First-principles data

With r²SCAN, we obtain for Mg2NbN3 (P21/c) a bulk modulus B0 of 167 GPa.